When Na2ZnAc2S5 (P3m1) is calculated with HSE06, the computed energy gap is 2.90 eV.